Q: What does MACE-MPA-0 (machine-learned potential) give for HfNb2TiO8 (Cmm2, no. 35)?
A: The Voigt–Reuss–Hill shear modulus is 73.76 GPa, the Hill-averaged Young's modulus is 196.6 GPa, the ν (Hill average) is 0.332, the longitudinal wave velocity of the polycrystalline aggregate is 6.884 km s⁻¹, the polycrystalline shear wave velocity is 3.450 km s⁻¹ and the Debye temperature from elastic constants is 502.4 K.

Task: estimate the HSE06@PBE result for GaAlS3 (C2/m, no. 12).
Answer: calculated direct gap E_g,dir 2.325 eV

Task: estimate the DFT-PBEsol result for W3ReO12 (Pmm2).
Answer: density ρ 7.067 g/cc, average nearest-neighbor distance 1.825 Å, unit-cell parameter a 5.324 Å, unit-cell parameter b 10.65 Å, c 3.852 Å and average nearest-neighbor distance at the 5-coordinate Re site 1.841 Å

As measured, MgAl2O4 (Fd-3m) has a formation enthalpy of -2310.4 kJ/mol (298 K).
Task: estimate the DFT-PBEsol result for MgAl2O4 spinel (Fd-3m).
Answer: formation energy per atom -3.05 eV atom⁻¹

Task: estimate the DFT-r2SCAN result for Ti2CSi (Pmmn, no. 59).
Answer: average volume per atom 13.3 Å3/atom

Q: What does DFT-r2SCAN give for GeSiO4 (P21/c) (on the lattice of SnSiO4)?
A: The average nearest-neighbor distance is 1.858 Å and the average nearest-neighbor distance at the 6-coordinate Ge site is 2.037 Å.

Q: What does SevenNet-0 (machine-learned potential) give for TiSn3Se8 (R-3m, no. 166) (remark: without LO-TO splitting)?
A: The highest optical phonon frequency at Γ is 200 cm⁻¹.

As measured, SeS (phase not stated) at ambient pressure has a density of 3.056 g/cm³ (273 K).
Task: estimate the PBE+D3(BJ) result for selenium monosulfide (SeS) (P2, no. 3) (at p = 4.5 GPa).
Answer: unit-cell parameter a 4.854 Å, unit-cell parameter b 3.758 Å, c 6.606 Å, density ρ 4.590 g/cc, average nearest-neighbor distance 2.225 Å and maximum first-shell bond length around sulfur 2.324 Å

Task: estimate the rigid-ion Morse (force field) result for BaAl2ZrO6 (R32, no. 155).
Answer: average volume per atom 10.9 Å3/atom

Q: What does DFT-PBE give for Cu2PF (P-4m2, no. 115)?
A: The density ρ is 4.994 g/cc, the average nearest-neighbor distance is 2.207 Å, the unit-cell parameter a is 3.008 Å, the c is 6.508 Å and the average nearest-neighbor distance at the 4-coordinate P site is 2.232 Å.

Task: estimate the HSEsol result for GeSi2O6 (C2, no. 5) ((001)-plane biaxial strain: +3%, cell clamped out of plane).
Answer: calculated band gap E_g 6.30 eV

Task: estimate the AM05 result for MnZnSe2 (P3m1, no. 156) ((11-20) in-plane biaxial strain of -1.6%).
Answer: average volume per atom 24.0 Å3/atom